Computed values

With HSE06 on r2SCAN geometries, we obtain for a Zn atom (bonded to 4 O; 3.28 Å from the defect) at interstitial H (charge -1; as H on metal; nearest metals In at 1.9 Å, In at 2.0 Å, Zn at 3.3 Å, Zn at 3.3 Å and Ga at 3.3 Å) in amorphous form of InGaZnO$_4$ (remark: such values missed their lab check; a learned potential made the glass; usually not the lowest form at this charge; the sign means little, as η is near 1) a ⁶⁷Zn quadrupolar coupling constant C_Q of -9.2 MHz.

With r²SCAN, we obtain for a Zn atom (bonded to 4 O; 3.07 Å from the defect) at interstitial H (charge -1; as H on metal; nearest metals Zn at 1.7 Å, In at 1.8 Å, In at 3.1 Å, Zn at 3.1 Å and In at 3.3 Å) in amorphous indium zinc oxide with an atomic In:Zn ratio of 1:1 (remark: such values missed their lab check; a learned potential made the glass; usually not the lowest form at this charge; includes a lasting rearrangement of the glass; the sign means little, as η is near 1) a ⁶⁷Zn quadrupolar coupling constant C_Q of -17.1 MHz and an EFG asymmetry parameter η of 0.97.

Calculations on a Zn atom (bonded to 3 O and 1 H; to 4 O without the defect; 1.78 Å from the defect) at an O vacancy holding one H (charge -1; as H on metal; the missing O was bonded to 1 Ga and 3 Zn; nearest metals Zn at 1.4 Å, Zn at 1.9 Å, Zn at 2.0 Å, Ga at 2.3 Å and Zn at 3.3 Å) in amorphous Ga-Zn oxide (Ga:Zn = 1:5) with HSE06 on r2SCAN geometries (remark: such values missed their lab check; a learned potential made the glass; it may ionize in a larger cell; metals trap two of the electrons, and in HSE06 such forms are almost never as stable as charge +1) yield a ⁶⁷Zn quadrupolar coupling constant C_Q of 19.1 MHz.

Calculations on a Zn atom (bonded to 4 O; 2.47 Å from the defect) at interstitial H (charge +1; as a hydroxyl; nearest metals Zn at 2.4 Å, Zn at 2.4 Å, Zn at 2.5 Å, Ga at 2.6 Å and Ga at 2.7 Å) in amorphous gallium zinc oxide with an atomic Ga:Zn ratio of 1:1 with LAK on r2SCAN geometries (remark: such values missed their lab check; a learned potential made the glass; includes a lasting rearrangement of the glass; the sign means little, as η is near 1) yield a ⁶⁷Zn quadrupolar coupling constant C_Q of -17.4 MHz.

Calculations on a Zn atom (bonded to 3 O and 1 H; to 4 O without the defect; 1.79 Å from the defect) at an O vacancy holding one H (charge +1; as H on metal; the missing O was bonded to 1 In and 3 Zn; nearest metals Zn at 1.9 Å, Zn at 2.0 Å, In at 2.3 Å, Zn at 2.4 Å and Zn at 3.1 Å) in amorphous indium zinc oxide with an atomic In:Zn ratio of 1:3 with LAK on r2SCAN geometries (remark: such values missed their lab check; a learned potential made the glass) yield a ⁶⁷Zn quadrupolar coupling constant C_Q of 23.0 MHz.

With r2SCAN with semicore states, we obtain for a Zn atom (bonded to 4 O at 1.93 to 2.01 Å) in non-crystalline In–Ga–Zn oxide with [In]:[Ga]:[Zn] = 10:1:1 (defect-free, quenched sample 4) (remark: such values missed their lab check; a learned potential made the glass) a ⁶⁷Zn quadrupolar coupling constant C_Q of 26.6 MHz.

With HSE06 on r2SCAN geometries, we obtain for a Zn atom (bonded to 4 O; 4.00 Å from the defect) at an O vacancy holding two H (charge +2; as one H on metal and a hydroxyl; the missing O was bonded to 1 In and 3 Zn; nearest metals Zn at 1.9 Å, Zn at 2.2 Å, In at 2.3 Å, Zn at 2.8 Å and Zn at 3.1 Å) in amorphous indium zinc oxide with an atomic In:Zn ratio of 1:5 (remark: such values missed their lab check; a learned potential made the glass) a ⁶⁷Zn quadrupolar coupling constant C_Q of 12.8 MHz.

Calculations on a Zn atom (bonded to 4 O; 3.19 Å from the defect) at interstitial H (charge +1; as a hydroxyl; nearest metals Zn at 2.3 Å, In at 2.3 Å, Zn at 2.4 Å, Ga at 2.7 Å and Zn at 3.0 Å) in non-crystalline In–Ga–Zn oxide with [In]:[Ga]:[Zn] = 2:1:3 with LAK on r2SCAN geometries (remark: such values missed their lab check; a learned potential made the glass) yield a ⁶⁷Zn quadrupolar coupling constant C_Q of 32.7 MHz.

Calculations on a Zn atom (bonded to 5 O at 2.07 to 2.39 Å) in amorphous gallium zinc oxide with an atomic Ga:Zn ratio of 1:2 (defect-free, quenched sample 1) with r2SCAN with semicore states (remark: such values missed their lab check; a learned potential made the glass) yield a ⁶⁷Zn quadrupolar coupling constant C_Q of 21.1 MHz.

With r2SCAN with semicore states, we obtain for a Zn atom (bonded to 4 O at 1.90 to 2.04 Å) in non-crystalline In–Ga–Zn oxide with [In]:[Ga]:[Zn] = 1:3:2 (defect-free, quenched sample 5) (remark: such values missed their lab check; a learned potential made the glass; the sign means little, as η is near 1) a ⁶⁷Zn quadrupolar coupling constant C_Q of -21.3 MHz.

Calculations on a Zn atom (bonded to 3 O at 1.83 to 2.01 Å) in amorphous In-Ga-Zn oxide (In:Ga:Zn = 1:3:6) (defect-free, quenched sample 1) with r²SCAN (remark: such values missed their lab check; a learned potential made the glass) yield a ⁶⁷Zn quadrupolar coupling constant C_Q of 55.8 MHz and an EFG asymmetry parameter η of 0.56.

With r2SCAN with semicore states, we obtain for a Zn atom (bonded to 5 O at 1.94 to 2.19 Å) in non-crystalline In–Ga–Zn oxide with [In]:[Ga]:[Zn] = 4:1:1 (defect-free, quenched sample 2) (remark: such values missed their lab check; a learned potential made the glass) a ⁶⁷Zn quadrupolar coupling constant C_Q of 31.2 MHz.